Simulation summary

## ordered Sc<sub>0.5</sub>In<sub>0.25</sub>Ga<sub>0.25</sub>N (#25), -0.5% biaxial strain parallel to (001)
DFT-LDA results
electron effective mass: 0.50 electron masses

## C (#69), +2% [100] uniaxial strain
DFT-LDA results
energy relative to the unstrained cell: 9.863 meV/atom
uniaxial stress, positive in tension: 20.88 GPa

## NiRu<sub>3</sub> (#187), +3% biaxial strain parallel to (0001)
r²SCAN results
lowest optical phonon at the zone centre (negative if imaginary): 126.5 cm⁻¹

## RuPd (R-3m)
revTPSS results
remark: doubtful: it includes the strain energy of another functional's geometry
formation energy: 0.2 eV per atom

## rhombohedral PbCsF<sub>3</sub>
GGA-PBEsol results
calculated smallest direct gap: 3.334 eV

## MoSSe, sheet
r²SCAN results
calculated band gap: 1.6 eV

## Y2TaNbO8 (C2), +1.2% biaxial strain in the (010) plane
GGA-PBEsol results
longest distance from Y to its first shell of neighbours: 2.432 Å
strain normal to the (010) plane: -0.888 %

## Si<sub>3</sub>GeSn<sub>2</sub> (#44), -2% biaxial strain parallel to (001)
LAK results
remark: doubtful: the gap is so narrow that the bands may be crossed or inverted
calculated band gap: 0.1 eV

## WMgSr<sub>2</sub>O<sub>6</sub> (#124)
GGA-PBEsol results
volume: 12 Å³ per atom

## ordered Zr<sub>0.5</sub>Hf<sub>0.5</sub>O<sub>2</sub> (#11), lattice fixed to that of ZrTiO<sub>4</sub>
GGA-PBEsol results
mean distance to the nearest neighbour: 2.001 Å
mean distance from the Hf site to its 5 nearest neighbours: 2.044 Å

## ordered Hf<sub>0.75</sub>Zr<sub>0.25</sub>Se<sub>2</sub> (#115)
GGA-PBEsol results
density: 7.538 g/cm³
mean distance to the nearest neighbour: 2.659 Å
lattice constant a: 4.570 Å
lattice constant c: 13.28 Å
mean distance from the Se site to its 2 nearest neighbours: 2.660 Å

## TiZrHfN<sub>3</sub> (#156), +0.5% biaxial strain parallel to (0001)
GGA-PBEsol results
lattice constant a: 3.152 Å
lattice constant c: 7.607 Å
density: 9.124 g/cm³
mean distance to the nearest neighbour: 2.195 Å
shortest distance from Hf to its first shell of neighbours: 2.216 Å
longest distance from Hf to its first shell of neighbours: 2.225 Å

## CdSe, 2D sheet
HSE03 results
electron affinity: 4.4 eV

## NbTiO<sub>4</sub> (#113)
GGA-PBEsol results
formation energy: -2.9 eV per atom

## Ti3HfCN3 (R3m), -1% biaxial strain in the (0001) plane
GGA-PBE results
strain normal to the (0001) plane: 0.644 %

## PbSi<sub>2</sub>CGe<sub>2</sub> (#156)
GGA-PBEsol results
density of states within about 0.2 eV of the Fermi level: 0.280 states/eV per atom

## SnGeSiN4 (Pm)
GGA-PBEsol results
shortest distance from Si to its first shell of neighbours: 1.723 Å
longest distance from Si to its first shell of neighbours: 1.811 Å

## GaBNP (#156)
WC results
volume: 12 Å³ per atom

## ordered Ge<sub>0.5</sub>Si<sub>2.5</sub>N<sub>4</sub> (#166), 3 GPa
GFN1-xTB (tight binding) results
volume: 9 Å³ per atom

## YNa<sub>3</sub>Cl<sub>6</sub> (#148)
SCAN results
remark: doubtful: it includes the strain energy of another functional's geometry
formation energy: -2.3 eV per atom

## In<sub>4</sub>AgNi (#97), +1% biaxial strain parallel to (001)
GGA-PBE results
volume: 21 Å³ per atom

## AlCu<sub>2</sub>Sb (#31), +3% uniaxial deformation along [001], cell otherwise fixed
PET-OMat-S (machine-learned potential) results
energy relative to the unstrained cell: 7.013 meV/atom
uniaxial stress, positive in tension: 4.194 GPa

## Fe<sub>4</sub>MnV (#186)
SevenNet-0 (machine-learned potential) results
remark: without LO-TO splitting
highest zone-center phonon: 404 cm⁻¹

## WAsBr, sheet, +1% biaxial strain in its plane
rev-vdW-DF2 results
remark: doubtful
ionization energy: 5.8 eV